Relaxed structures from a DFT study of Se on Ge's site at the 30° Shockley partial in Ge (Fd-3m)

They can include metastable forms and reference structures, such as a clean host or a free molecule. Learned potentials proposed many of the starting structures, and made any amorphous part.

The defect in the perfect supercell (Ge575Se), relaxed in r2SCAN:
576
Lattice="20.8635 -19.6703 0 20.8635 19.6703 0 0 0 16.0607" pbc="T T T"
Ge 20.867 -17.209 0.002
Ge 23.183 -16.392 0.001
Ge 16.225 -13.933 0.001
Ge 23.178 -13.934 0.002
Ge 18.543 -13.113 0.001
Ge 25.493 -13.116 0
Ge 11.59 -10.658 0
Ge 18.541 -10.655 0.001
Ge 25.49 -10.659 0.003
Ge 13.907 -9.836 0
Ge 20.858 -9.835 0.001
Ge 13.908 -7.378 0
Ge 20.856 -7.377 0.002
Ge 27.799 -7.38 0.007
Ge 9.276 -6.558 0
Ge 16.224 -6.557 0
Ge 23.173 -6.56 0.002
Ge 9.276 -4.099 0
Ge 16.226 -4.098 0
Ge 23.178 -4.102 0.001
Ge 37.111 -4.087 0.009
Ge 4.644 -3.279 0.001
Ge 11.592 -3.278 0
Ge 18.543 -3.278 0
Ge 25.497 -3.285 -0.001
Ge 32.408 -3.31 0.031
Ge 4.641 -0.821 0.001
Ge 11.592 -0.819 0
Ge 18.544 -0.82 0
Ge 25.498 -0.827 0
Ge 39.423 -0.812 0.003
Ge 0.011 0.004 0.002
Ge 6.957 -0.001 0.001
Ge 13.909 0.002 0
Ge 20.863 -0.002 0
Ge 27.816 -0.007 0
Ge 34.776 0.003 0.001
Ge 6.953 2.457 0
Ge 13.907 2.461 0
Ge 20.863 2.456 0
Ge 27.817 2.451 0
Ge 34.77 2.461 0.003
Ge 9.27 3.278 0
Ge 16.225 3.28 0.001
Ge 23.182 3.275 0
Ge 30.135 3.271 0
Ge 37.091 3.279 0.002
Ge 16.227 5.739 0
Ge 23.183 5.733 0.001
Ge 30.137 5.731 0
Ge 18.546 6.555 0.001
Ge 25.501 6.553 0.001
Ge 32.453 6.554 0
Ge 18.552 9.013 0.004
Ge 25.503 9.011 0.001
Ge 20.871 9.834 0.002
Ge 27.82 9.832 0
Ge 20.882 12.292 0.003
Ge 27.824 12.291 0.001
Ge 16.328 13.119 0.048
Ge 23.197 13.113 0.001
Ge 23.19 15.571 0.001
Ge 18.565 16.399 0.005
Ge 14.033 12.247 0.149
Ge 19.705 -16.392 2.009
Ge 19.702 -13.934 2.009
Ge 26.656 -13.933 2.007
Ge 15.066 -13.114 2.009
Ge 22.018 -13.114 2.009
Ge 15.065 -10.656 2.008
Ge 22.015 -10.656 2.01
Ge 28.968 -10.653 2.001
Ge 10.432 -9.837 2.008
Ge 17.382 -9.835 2.009
Ge 24.331 -9.838 2.009
Ge 31.289 -9.833 2.002
Ge 10.435 -7.379 2.007
Ge 17.381 -7.376 2.009
Ge 24.323 -7.379 2.015
Ge 31.234 -7.375 1.968
Ge 12.75 -6.557 2.007
Ge 19.698 -6.557 2.009
Ge 26.638 -6.566 2.008
Ge 33.553 -6.546 2.019
Ge 5.802 -4.1 2.008
Ge 12.751 -4.098 2.008
Ge 19.701 -4.098 2.009
Ge 26.649 -4.108 2.01
Ge 33.623 -4.092 2.017
Ge 8.118 -3.278 2.008
Ge 15.067 -3.277 2.008
Ge 22.02 -3.281 2.008
Ge 28.971 -3.294 2.002
Ge 35.943 -3.274 2.011
Ge 1.169 -0.817 2.01
Ge 8.117 -0.82 2.008
Ge 15.068 -0.819 2.008
Ge 22.021 -0.823 2.008
Ge 28.976 -0.835 2.004
Ge 35.936 -0.816 2.009
Ge 3.485 0.002 2.009
Ge 10.434 0.002 2.008
Ge 17.385 0.002 2.008
Ge 24.34 -0.004 2.007
Ge 31.295 -0.014 2.005
Ge 38.255 0.002 2.009
Ge 31.297 2.448 2.004
Ge 3.48 2.46 2.009
Ge 10.431 2.46 2.007
Ge 17.385 2.46 2.008
Ge 24.34 2.454 2.008
Ge 38.251 2.46 2.009
Ge 5.797 3.28 2.008
Ge 12.748 3.284 2.006
Ge 19.704 3.277 2.008
Ge 26.659 3.273 2.008
Ge 33.611 3.278 2.01
Ge 12.742 5.745 2.002
Ge 19.706 5.735 2.008
Ge 26.66 5.731 2.008
Ge 33.611 5.736 2.009
Ge 8.11 6.559 2.006
Ge 15.062 6.564 2.003
Ge 22.024 6.554 2.008
Ge 28.977 6.551 2.008
Ge 15.062 9.03 2.004
Ge 22.028 9.012 2.01
Ge 28.979 9.01 2.008
Ge 17.392 9.834 2.01
Ge 24.346 9.832 2.009
Ge 24.351 12.291 2.01
Ge 19.756 13.118 2.027
Ge 26.667 13.111 2.009
Ge 19.722 15.575 2.013
Ge 22.037 16.395 2.01
Ge 17.456 12.289 2.05
Ge 20.865 -17.212 4.016
Ge 23.182 -16.392 4.016
Ge 16.225 -13.935 4.016
Ge 23.179 -13.933 4.016
Ge 18.542 -13.114 4.016
Ge 25.497 -13.114 4.015
Ge 11.59 -10.657 4.016
Ge 18.54 -10.656 4.016
Ge 25.494 -10.655 4.015
Ge 13.906 -9.836 4.015
Ge 20.856 -9.836 4.017
Ge 27.813 -9.837 4.013
Ge 13.906 -7.377 4.015
Ge 20.851 -7.377 4.019
Ge 27.805 -7.378 4.014
Ge 9.279 -6.558 4.014
Ge 16.222 -6.556 4.015
Ge 23.166 -6.56 4.019
Ge 30.128 -6.564 4.009
Ge 9.277 -4.099 4.015
Ge 16.225 -4.098 4.016
Ge 23.176 -4.101 4.017
Ge 30.128 -4.107 4.013
Ge 37.098 -4.099 4.019
Ge 4.646 -3.278 4.017
Ge 11.593 -3.278 4.015
Ge 18.542 -3.277 4.016
Ge 25.495 -3.283 4.016
Ge 32.446 -3.283 4.019
Ge 4.643 -0.82 4.017
Ge 11.592 -0.819 4.015
Ge 18.543 -0.818 4.016
Ge 25.498 -0.825 4.015
Ge 32.455 -0.825 4.016
Ge 39.413 -0.82 4.016
Ge 0.004 0 4.016
Ge 6.959 0.001 4.016
Ge 13.909 0.003 4.015
Ge 20.863 -0.002 4.015
Ge 27.819 -0.008 4.013
Ge 34.772 -0.002 4.017
Ge 6.956 2.459 4.016
Ge 13.906 2.462 4.014
Ge 20.863 2.456 4.015
Ge 27.818 2.45 4.014
Ge 34.772 2.457 4.016
Ge 9.273 3.28 4.016
Ge 16.224 3.283 4.013
Ge 23.182 3.275 4.016
Ge 30.136 3.269 4.014
Ge 37.09 3.277 4.016
Ge 9.268 5.739 4.014
Ge 16.224 5.744 4.013
Ge 23.183 5.733 4.015
Ge 30.137 5.729 4.014
Ge 11.587 6.559 4.015
Ge 18.546 6.552 4.017
Ge 25.502 6.552 4.016
Ge 32.452 6.555 4.016
Ge 11.579 9.016 4.011
Ge 18.548 9.009 4.018
Ge 25.504 9.01 4.016
Ge 13.899 9.833 4.016
Ge 20.868 9.832 4.016
Ge 27.822 9.83 4.016
Ge 13.909 12.289 4.007
Ge 20.894 12.29 4.032
Ge 27.828 12.289 4.014
Ge 16.233 13.113 4.016
Ge 23.206 13.113 4.024
Ge 23.193 15.572 4.018
Ge 18.553 16.392 4.017
Ge 19.704 -16.392 6.023
Ge 19.702 -13.934 6.023
Ge 26.657 -13.933 6.023
Ge 15.065 -13.115 6.023
Ge 22.02 -13.114 6.023
Ge 15.064 -10.657 6.023
Ge 22.018 -10.655 6.023
Ge 28.969 -10.654 6.023
Ge 10.432 -9.837 6.023
Ge 17.38 -9.836 6.023
Ge 24.336 -9.836 6.023
Ge 31.289 -9.836 6.023
Ge 10.434 -7.378 6.023
Ge 17.376 -7.377 6.023
Ge 24.331 -7.378 6.023
Ge 31.285 -7.379 6.023
Ge 12.75 -6.557 6.023
Ge 19.691 -6.557 6.023
Ge 26.65 -6.561 6.023
Ge 33.607 -6.558 6.024
Ge 5.805 -4.1 6.023
Ge 12.751 -4.098 6.023
Ge 19.699 -4.098 6.023
Ge 26.654 -4.103 6.023
Ge 33.614 -4.1 6.023
Ge 8.12 -3.278 6.023
Ge 15.067 -3.276 6.023
Ge 22.017 -3.28 6.023
Ge 28.974 -3.284 6.023
Ge 35.932 -3.279 6.023
Ge 1.164 -0.82 6.023
Ge 8.118 -0.819 6.023
Ge 15.067 -0.817 6.023
Ge 22.021 -0.822 6.023
Ge 28.975 -0.827 6.023
Ge 35.935 -0.821 6.023
Ge 3.482 0.001 6.023
Ge 10.435 0.002 6.023
Ge 17.384 0.004 6.023
Ge 24.341 -0.004 6.023
Ge 31.293 -0.005 6.023
Ge 38.252 0 6.023
Ge 3.479 2.459 6.023
Ge 10.432 2.46 6.023
Ge 17.383 2.464 6.023
Ge 24.341 2.454 6.023
Ge 31.295 2.453 6.023
Ge 38.25 2.458 6.023
Ge 5.796 3.279 6.023
Ge 12.749 3.281 6.023
Ge 19.704 3.275 6.023
Ge 26.66 3.271 6.023
Ge 33.612 3.275 6.023
Ge 12.745 5.74 6.023
Ge 19.706 5.731 6.023
Ge 26.66 5.73 6.023
Ge 33.611 5.734 6.023
Ge 28.979 6.548 6.023
Ge 8.111 6.558 6.023
Ge 15.064 6.559 6.023
Ge 22.024 6.552 6.023
Ge 15.067 9.018 6.023
Ge 22.026 9.01 6.023
Ge 28.98 9.008 6.023
Ge 17.387 9.833 6.023
Ge 24.346 9.831 6.023
Ge 17.387 12.292 6.024
Ge 24.366 12.289 6.023
Ge 19.71 13.113 6.023
Ge 26.678 13.112 6.023
Ge 19.713 15.572 6.023
Ge 22.031 16.392 6.023
Ge 20.865 -17.212 8.03
Ge 23.182 -16.392 8.03
Ge 16.225 -13.935 8.03
Ge 23.179 -13.933 8.03
Ge 18.542 -13.114 8.03
Ge 25.497 -13.114 8.031
Ge 11.59 -10.657 8.031
Ge 18.54 -10.656 8.03
Ge 25.494 -10.655 8.031
Ge 13.906 -9.836 8.031
Ge 20.856 -9.836 8.029
Ge 27.813 -9.836 8.033
Ge 13.906 -7.378 8.031
Ge 20.851 -7.377 8.027
Ge 27.805 -7.378 8.032
Ge 9.279 -6.558 8.032
Ge 16.222 -6.557 8.031
Ge 23.166 -6.56 8.027
Ge 30.127 -6.564 8.037
Ge 9.277 -4.099 8.031
Ge 16.225 -4.098 8.031
Ge 23.176 -4.101 8.029
Ge 30.128 -4.107 8.033
Ge 37.098 -4.099 8.028
Ge 4.646 -3.278 8.03
Ge 11.593 -3.278 8.031
Ge 18.542 -3.277 8.03
Ge 25.495 -3.283 8.03
Ge 32.446 -3.283 8.027
Ge 4.643 -0.82 8.03
Ge 11.592 -0.819 8.031
Ge 18.544 -0.818 8.03
Ge 25.498 -0.825 8.031
Ge 32.455 -0.825 8.03
Ge 39.413 -0.82 8.03
Ge 0.004 0 8.03
Ge 6.959 0.001 8.03
Ge 13.909 0.003 8.031
Ge 20.863 -0.002 8.031
Ge 27.819 -0.008 8.033
Ge 34.772 -0.002 8.03
Ge 6.956 2.459 8.031
Ge 13.906 2.462 8.032
Ge 20.863 2.456 8.031
Ge 27.818 2.45 8.032
Ge 34.772 2.457 8.03
Ge 9.273 3.28 8.031
Ge 16.224 3.283 8.033
Ge 23.182 3.275 8.031
Ge 30.136 3.269 8.033
Ge 37.09 3.277 8.03
Ge 9.268 5.739 8.032
Ge 16.224 5.744 8.033
Ge 23.183 5.733 8.031
Ge 30.137 5.729 8.033
Ge 11.587 6.559 8.032
Ge 18.546 6.552 8.029
Ge 25.502 6.552 8.031
Ge 32.452 6.554 8.03
Ge 11.579 9.016 8.035
Ge 18.548 9.009 8.028
Ge 25.504 9.01 8.03
Ge 13.899 9.833 8.031
Ge 20.868 9.832 8.03
Ge 27.822 9.83 8.03
Ge 13.909 12.289 8.04
Ge 20.894 12.29 8.015
Ge 27.828 12.289 8.032
Ge 16.233 13.113 8.031
Ge 23.206 13.113 8.023
Ge 23.193 15.572 8.028
Ge 18.553 16.392 8.03
Ge 19.705 -16.392 10.038
Ge 19.702 -13.934 10.037
Ge 26.656 -13.933 10.039
Ge 15.066 -13.114 10.038
Ge 22.018 -13.114 10.038
Ge 15.066 -10.656 10.038
Ge 22.015 -10.656 10.036
Ge 28.968 -10.653 10.045
Ge 10.432 -9.837 10.039
Ge 17.383 -9.835 10.038
Ge 24.331 -9.837 10.037
Ge 31.289 -9.833 10.045
Ge 10.435 -7.379 10.04
Ge 17.381 -7.376 10.038
Ge 24.322 -7.379 10.031
Ge 12.75 -6.557 10.039
Ge 19.698 -6.557 10.037
Ge 26.637 -6.566 10.037
Ge 33.552 -6.546 10.029
Ge 5.802 -4.1 10.038
Ge 12.751 -4.098 10.039
Ge 19.701 -4.098 10.037
Ge 26.649 -4.108 10.036
Ge 33.623 -4.092 10.029
Ge 8.118 -3.278 10.038
Ge 15.067 -3.277 10.039
Ge 22.02 -3.281 10.038
Ge 28.97 -3.294 10.044
Ge 35.943 -3.274 10.035
Ge 1.169 -0.817 10.036
Ge 8.117 -0.82 10.038
Ge 15.068 -0.819 10.039
Ge 22.021 -0.823 10.038
Ge 28.976 -0.834 10.042
Ge 35.936 -0.816 10.038
Ge 3.485 0.002 10.037
Ge 10.434 0.002 10.038
Ge 17.385 0.001 10.038
Ge 24.34 -0.004 10.039
Ge 31.296 -0.015 10.042
Ge 38.255 0.002 10.038
Ge 31.297 2.448 10.043
Ge 3.48 2.46 10.038
Ge 10.431 2.46 10.039
Ge 17.385 2.46 10.039
Ge 24.34 2.454 10.039
Ge 38.251 2.46 10.037
Ge 5.797 3.28 10.038
Ge 12.748 3.284 10.04
Ge 19.704 3.277 10.039
Ge 26.659 3.273 10.039
Ge 33.611 3.278 10.036
Ge 12.742 5.744 10.044
Ge 19.706 5.735 10.038
Ge 26.66 5.731 10.039
Ge 33.612 5.736 10.037
Ge 8.109 6.559 10.04
Ge 15.062 6.564 10.044
Ge 22.024 6.554 10.038
Ge 28.977 6.551 10.039
Ge 15.062 9.03 10.043
Ge 22.028 9.012 10.037
Ge 28.979 9.01 10.039
Ge 17.392 9.834 10.036
Ge 24.346 9.832 10.037
Ge 17.456 12.289 9.996
Ge 24.351 12.291 10.037
Ge 19.756 13.118 10.02
Ge 26.667 13.111 10.038
Ge 19.722 15.575 10.033
Ge 22.037 16.395 10.036
Ge 31.233 -7.375 10.078
Ge 14.033 12.247 11.898
Ge 20.867 -17.209 12.045
Ge 23.183 -16.392 12.045
Ge 16.225 -13.933 12.045
Ge 23.178 -13.934 12.045
Ge 18.543 -13.113 12.045
Ge 25.493 -13.116 12.046
Ge 11.59 -10.657 12.046
Ge 18.541 -10.655 12.045
Ge 25.49 -10.659 12.043
Ge 13.907 -9.836 12.046
Ge 20.859 -9.835 12.045
Ge 13.908 -7.378 12.046
Ge 20.856 -7.377 12.045
Ge 27.798 -7.38 12.038
Ge 9.276 -6.558 12.046
Ge 16.224 -6.557 12.046
Ge 23.173 -6.56 12.045
Ge 30.099 -4.164 12.048
Ge 9.276 -4.099 12.046
Ge 16.226 -4.098 12.046
Ge 23.178 -4.102 12.046
Ge 37.112 -4.088 12.037
Ge 4.643 -3.279 12.046
Ge 11.593 -3.278 12.046
Ge 18.543 -3.278 12.046
Ge 25.497 -3.285 12.047
Ge 32.409 -3.311 12.016
Ge 4.641 -0.821 12.046
Ge 11.592 -0.819 12.046
Ge 18.544 -0.82 12.046
Ge 25.498 -0.827 12.046
Ge 39.423 -0.812 12.043
Ge 0.012 0.004 12.044
Ge 6.957 0 12.046
Ge 13.909 0.002 12.046
Ge 20.863 -0.002 12.046
Ge 27.816 -0.007 12.046
Ge 34.776 0.003 12.045
Ge 6.953 2.457 12.046
Ge 13.907 2.461 12.046
Ge 20.863 2.456 12.046
Ge 27.817 2.451 12.046
Ge 34.77 2.461 12.043
Ge 9.27 3.278 12.046
Ge 16.226 3.28 12.046
Ge 23.182 3.275 12.046
Ge 30.135 3.271 12.046
Ge 37.091 3.279 12.045
Ge 9.262 5.735 12.05
Ge 16.227 5.739 12.046
Ge 23.183 5.733 12.046
Ge 30.137 5.731 12.046
Ge 18.546 6.555 12.046
Ge 25.501 6.553 12.046
Ge 32.453 6.554 12.046
Ge 18.552 9.013 12.043
Ge 25.503 9.011 12.046
Ge 20.871 9.834 12.044
Ge 27.82 9.832 12.046
Ge 20.882 12.292 12.043
Ge 27.824 12.29 12.046
Ge 16.328 13.118 11.999
Ge 23.196 13.113 12.046
Ge 23.19 15.571 12.046
Ge 18.565 16.4 12.041
Ge 27.801 -9.837 12.052
Ge 30.123 -6.624 12.146
Ge 32.459 -0.836 12.057
Ge 11.578 6.564 12.05
Ge 11.529 9.021 12.086
Ge 13.865 9.798 12.07
Ge 19.718 -16.377 14.054
Ge 19.709 -13.922 14.054
Ge 26.647 -13.945 14.053
Ge 15.066 -13.115 14.054
Ge 22.025 -13.108 14.054
Ge 15.066 -10.656 14.054
Ge 22.02 -10.651 14.054
Ge 28.962 -10.669 14.053
Ge 10.432 -9.837 14.054
Ge 17.383 -9.836 14.053
Ge 24.336 -9.835 14.054
Ge 31.224 -9.735 14.054
Ge 10.433 -7.378 14.054
Ge 17.382 -7.377 14.053
Ge 24.33 -7.376 14.054
Ge 31.557 -7.285 14.051
Ge 12.75 -6.557 14.054
Ge 19.699 -6.558 14.053
Ge 26.647 -6.569 14.053
Se 34.64 -6.198 14.054
Ge 5.802 -4.1 14.054
Ge 12.751 -4.098 14.054
Ge 19.702 -4.099 14.054
Ge 26.655 -4.11 14.053
Ge 33.656 -3.909 14.054
Ge 8.118 -3.278 14.054
Ge 15.068 -3.277 14.054
Ge 22.02 -3.282 14.054
Ge 28.975 -3.29 14.054
Ge 36.006 -3.194 14.053
Ge 1.164 -0.822 14.054
Ge 8.116 -0.82 14.054
Ge 15.068 -0.819 14.054
Ge 22.022 -0.823 14.054
Ge 28.972 -0.833 14.054
Ge 35.975 -0.751 14.054
Ge 3.48 -0.004 14.054
Ge 10.433 0.001 14.053
Ge 17.385 0.001 14.054
Ge 24.34 -0.005 14.053
Ge 31.288 -0.008 14.054
Ge 38.29 0.037 14.054
Ge 3.474 2.452 14.054
Ge 10.43 2.459 14.054
Ge 17.385 2.46 14.054
Ge 24.34 2.454 14.054
Ge 31.296 2.452 14.053
Ge 38.267 2.485 14.054
Ge 5.788 3.271 14.054
Ge 12.748 3.281 14.054
Ge 19.704 3.277 14.054
Ge 26.658 3.273 14.054
Ge 33.612 3.276 14.053
Ge 12.74 5.74 14.053
Ge 19.706 5.736 14.054
Ge 26.66 5.732 14.054
Ge 33.612 5.735 14.054
Ge 8.093 6.55 14.054
Ge 15.062 6.552 14.053
Ge 22.024 6.554 14.054
Ge 28.977 6.552 14.054
Ge 15.082 9.011 14.054
Ge 22.027 9.013 14.054
Ge 28.979 9.011 14.054
Ge 17.4 9.834 14.054
Ge 24.345 9.833 14.054
Ge 17.412 12.29 14.054
Ge 24.352 12.291 14.054
Ge 19.727 13.112 14.054
Ge 26.667 13.112 14.054
Ge 19.714 15.572 14.054
Ge 22.03 16.39 14.054
Ge 30.125 -6.625 15.959
Ge 11.528 9.022 16.021
Ge 13.866 9.798 16.037
Ge 27.802 -9.837 16.055
Ge 30.099 -4.165 16.059
Ge 32.459 -0.836 16.051
Ge 9.262 5.735 16.057
Ge 11.578 6.564 16.057
